Computed values

Sr2CuSi2O7 (space group No. 113) by r2SCAN0 → mean atomic volume 13.7 A^3/atom
VFe3Mn2Ge2N2 (space group No. 42) by DFT (r2SCAN) → magnetic moment per atom 1.14 μB per atom
(100)-oriented Zr2TiGa2 surface (space group No. 127), 10.5 Å thick film by BEEF-vdW → electronic density of states near the Fermi level (within about 0.2 eV) 0.946 states/eV per atom, DOS spin polarization near E_F 4.58 %, max. atomic spin moment m_s 1.021 Bohr magnetons
B-niobium(V) oxide, Ga-for-Nb substitution (Ga_{Nb}), 1 of 8 replaced by hybrid DFT (HSE06) → theoretical maximum bandgap in the neighbourhood of the Fermi energy 2.337 eV, theoretical gap between the highest occupied and lowest unoccupied levels 2.337 eV, net spin magnetization integrated over the cell 2 Bohr magnetons, max. atomic spin moment m_s 0.832 Bohr magnetons [experiment: undoped Nb2O5 (phase not stated): band gap 3.4 eV (approximate)]
TaNb2W3 (space group No. 123) by PET-OMat-S (machine-learned potential) → mean atomic volume 17.1 A^3/atom
(010)-oriented Ca2YAu3 surface (space group No. 65), 15.2 Å thick film by DFT (LDA) → theoretical E_gap 0.00 eV
(010)-oriented LaPTe surface (space group No. 62), 4.0 Å thick film by HSEsol (remark: doubtful: it includes the strain energy of another functional's geometry) → surface energy γ 0.65 J/m²
(010)-oriented CdZn3S4 surface (space group No. 8), 5.8 Å thick film by GAM → EA 3.54 eV
A15 Nb3Pt (space group Pm-3n), Al substituting for Pt, 1 in 8 by DFT (PBEsol) → energy of substitution 0.40 eV
CaAuZn2 (space group Cmcm), (001) surface, 10.2 Å film by DFT (LDA) (remark: doubtful) → electronic density of states near the Fermi level (within about 0.2 eV) 0.496 states/eV per atom
cubic perovskite BaNbO3, Ca-for-Ba substitution (Ca_{Ba}), 1 of 8 replaced by DFT (PBEsol) (remark: doubtful) → electronic density of states near the Fermi level (within about 0.4 eV) 0.280 states/eV per atom
NaAgIn2Te4 (space group I-42m), Sn substituting for In, 1 in 10 by hybrid DFT (HSE06) (remark: doubtful) → net spin magnetization integrated over the cell 1 Bohr magnetons
(11-20)-oriented Hf4GaSnN2 surface (space group No. 187), 6.4 Å thick film by DFT (PBEsol) → electronic density of states near the Fermi level (within about 0.2 eV) 0.568 states/eV per atom
corundum-type Mg4Ta2O9 by DD-r2SCANH → theoretical E_gap 7.18 eV
NiB2O4 (space group C2/c), Br substituting for O (site 1 of 2), 6.25% Br by B3PW91 (remark: not the ground state) → theoretical maximum bandgap in the neighbourhood of the Fermi energy 3.174 eV, theoretical gap between the highest occupied and lowest unoccupied levels 3.174 eV, net spin magnetization integrated over the cell 7 Bohr magnetons, max. atomic spin moment m_s 1.713 Bohr magnetons
ZnAl2Te4 (zinc aluminum telluride) (space group No. 111), Ga-for-Al substitution (Ga_{Al}), 1 of 8 replaced by hybrid DFT (HSE06) → energy of substitution 0.38 eV
(100)-oriented ScSeS surface (space group No. 2), 11.2 Å thick film by HISS (remark: doubtful: the k-mesh, or the interpolation on it, may be too coarse) → theoretical direct gap E_g,dir 1.619 eV
(100)-oriented MgZr3N4 surface (space group No. 139), 9.0 Å thick film by hybrid DFT (HSE06) (remark: doubtful) → E_vac − E_F 2.05 eV
Sc2CdSe4 (space group No. 141), Pb-for-Sc substitution (Pb_{Sc}), 1 of 8 replaced by DFT (PBEsol) → energy of substitution 4.00 eV
(100)-oriented AgCd2GaO4 surface (space group No. 121), 12.8 Å thick film by DFT (PBEsol) → surface energy γ 1.09 J/m²
Ca2LaAl9 (space group No. 166), Ba-for-La substitution (Ba_{La}), 1 of 4 replaced by vdW-DF3-opt2 → electronic density of states near the Fermi level (within about 0.4 eV) 0.449 states/eV per atom
Ba2Y2LiCuSe6 (space group No. 6) by PET-OMAD-S (machine-learned potential) → B_0 44 GPa
TiRuFeAl (space group No. 216) by MACE-MPA-0 (machine-learned potential) → speed of sound (longitudinal, polycrystalline) 6.970 km/s, speed of sound (shear waves, polycrystal) 3.978 km/s, Debye temperature (elastic) 554.0 K
(11-20)-oriented CoRhF6 surface (space group No. 148), 5.0 Å thick film by HISS (remark: doubtful: this k-mesh is coarse for a metal) → ionization energy 10.18 eV